With r²SCAN, we obtain for LaPd2Hg3 in P6/mmm a net moment of 0.0 μB/atom.